| Crystal | Symmetry | System | Functional | Result | experiment |
|---|---|---|---|---|---|
| Bi<sub>2</sub>Te<sub>3</sub> | No. 166 | two-dimensional (2D) nanosheet, 2-layer-thick film | HSEsol | electron affinity χ 4.40 eV | Bi2Te3 (R-3m): electron affinity = 5.2 eV |
| (100)-oriented CdMg<sub>5</sub>O<sub>6</sub> surface | No. 12 | 4.6 Å thick layer | GGA-PBE | ⟨d<sub>NN</sub>⟩ 2.035 Å; slab thickness between the outermost nuclei 3.343 Å; shortest interatomic distance d<sub>min</sub> 2.006 Å | - |